First-principles data

rMS-RPBEl run on L12 PtCu3, Bi_Cu center, 1/24 substitution (remark: doubtful: it includes the strain energy of another functional's geometry) finished: substitution energy E_sub = 0.62 eV
r2SCAN+rVV10 run on CsFeI4 (P21/c) (remark: not the ground state) finished: maximum site-projected spin moment = 3.718 μB
DFT-LDA run on monoclinic gallium aluminum telluride GaAlTe3 (Cc) (remark: doubtful: it includes the strain energy of another functional's geometry) finished: ΔEf = -0.32 eV atom⁻¹
vdW-DF-cx run on Cr3Si-type Nb3Rh, Mo_Rh center, 1/8 substitution finished: average DOS within approximately ±0.4 eV of the Fermi level = 0.900 states/eV per atom